First-principles data

compound, space group, functional, mean Mg-site bond distance (CN = 12) [Å]
PtPdMg2, C2/m, DFT (PBE), 2.877